* AlAs in F4̄3m, cubic, arsenic recoil atom, individual trajectory, 144-atom cell, T = 0 K, struck atom bound to 4 Al atoms and given 14.3 eV of kinetic energy, directed about 3° from [111] and 68° from the direction of a bonding partner, Al atom 4.2 Å forward along the recoil axis at a lateral offset of 2.1 Å: r²SCAN molecular dynamics residual Al vacancy count 0.00, residual As vacancy count 0.00, final N_int + N_off-site + N_antisite 2, N_repl (same-species replacements) 1, distance between the initial and final positions of the primary knock-on atom (PKA) 4.1 angstrom